Computed values

| crystal | symmetry | case | functional | result |
|---|---|---|---|---|
| Pt8Ni2ZnHg | #139 | - | HISS | density of states within about 0.4 eV of the Fermi level 0.350 states/eV per atom; spin polarisation near the Fermi level -13.68 %; largest spin moment on one atom 1.441 μB |
| Ta3ZrN4 | #187 | - | PBEsol | resistivity from phonons at 300 K (in the basal plane) 17.47 μΩ cm; resistivity from phonons at 300 K (along c) 116.8 μΩ cm; electron-phonon coupling constant λ 0.252; electrons' mean free path at 300 K 13.98 nm |
| Ag2B2SeTe3 | #5 | biaxially strained by +3% in the (001) plane, cell otherwise fixed | PBEsol | lowest optical phonon at the zone centre (negative if imaginary) 31.10 cm⁻¹ |
| La2RuTe | #166 | - | PET-OMat-S (machine-learned potential) | volume 30.2 Å³ per atom |